DFT results

rev-vdW-DF2//r2SCAN+rVV10 run on methylated amorphous SiO2 (a model of SiOCH), with 2.8 Si-CH3 and 1.4 OH per nm², reaction O-[C3H9Si]* + Ir(acac)3 → O-Ir(acac)2* + [C3H9Si]acac (Ir(acac)3 = tris(acetylacetonato)iridium) at a full inhibitor layer of (dimethylamino)trimethylsilane (bound by SiMe3(NMe2) + H* → SiC3H9* + C2H7N; 0.7 per nm²), 1.45 nm² cell (remark: not checked against measurements; crowded by its periodic images; from a constrained structure, not a true saddle; one patch of a glass that a learned potential made; the slab may have a lower form) finished: E_a from the adsorbed state = 4.21 eV
ωB97M-V with measured sublimation enthalpies run on reaction Rh(acac)3(g) + 3/2 SiH4(g) → Rh(s) + 3/2 SiH3OC(CH3)(CHC(CH3)(O))(g) + 3/2 Hacac(g), Hacac: acetylacetone (enol), acac: acetylacetonate (remark: this method missed its lab check) finished: reaction enthalpy at 298 K = -1.62 eV
HSE06 on r2SCAN geometries run on non-crystalline InGaZnO4 formed by cooling at 3 kelvin per picosecond, hydroxyl's O at an O vacancy holding two H (charge +2) (remark: such values missed their lab check; a learned potential made the glass; some sites include a lasting rearrangement of the glass) finished: mean magnitude of the ¹⁷O quadrupolar coupling constant C_Q over 7 sites = 5.47 MHz, smallest absolute ¹⁷O quadrupole coupling constant C_Q among 7 sites = 4.24 MHz, 7-site maximum of the magnitude of C_Q = eQV_zz/h for O-17 = 6.91 MHz, 1σ spread in the magnitude of C_Q(¹⁷O) across 7 sites = 0.83 MHz
RPBE//r2SCAN+rVV10 run on uncovered Au(100) surface, removal of one surface atom as Au(g), 1.34 nm² cell (remark: not checked against measurements; an upper bound) finished: ΔE_removal at the most favorable site found, with any ligands drawn from the surface = 2.85 eV